Simulation summary

* trigonal KAlWO5 (space group P-3m1): DFT (r2SCAN) crystal density 4.63 g/cm3, atomization energy per atom 5.91 eV atom⁻¹
* hexagonal Ti6GaPb (space group P-6m2): DFT (PBE) crystal density 6.66 g/cm3, atomization energy per atom 4.82 eV atom⁻¹, density of states at the Fermi level 0.78 per eV per atom
* tetragonal ScCoSi (space group P4/nmm): DFT (r2SCAN) crystal density 4.85 g/cm3, energy relative to the most stable decomposition products 38 meV per atom, atomization energy per atom 5.22 eV atom⁻¹, density of states at the Fermi level 0.53 per eV per atom
* cubic lithium tetrachlorozincate (Li2ZnCl4) (space group Fd-3m): r2SCAN+rVV10 crystal density 2.73 g/cm3, energy relative to the most stable decomposition products -7 meV per atom, atomization energy per atom 3.28 eV atom⁻¹
* Li2Y2MoO5 (space group P-1): r2SCAN+U crystal density 4.82 g/cm3, energy relative to the most stable decomposition products 176 meV per atom
* Ni2In-type Rb2S (space group P63/mmc): r2SCAN+rVV10 crystal density 3.55 g/cm3, energy relative to the most stable decomposition products 30 meV per atom, atomization energy per atom 2.78 eV atom⁻¹; vs experimental value: Rb2S (C1, Fm-3m): density 2.912 g/cm³; Rb2S (antifluorite, Fm-3m): cohesive energy 2.732 eV per atom
* gamma-palladium(II) chloride (space group P2_1/c): r2SCAN+rVV10 crystal density 4.53 g/cm3, energy relative to the most stable decomposition products -124 meV per atom, atomization energy per atom 3.07 eV atom⁻¹; vs experimental value: PdCl2 (orthorhombic, Pnnm): density 4 g/cm³ (291 K); PdCl2 (phase not stated): cohesive energy 2.83 eV per atom (heats of formation)
* tetragonal BeFeF4 (space group I4_1/amd): DFT (r2SCAN) crystal density 3.77 g/cm3, energy relative to the most stable decomposition products 49 meV per atom, atomization energy per atom 4.88 eV atom⁻¹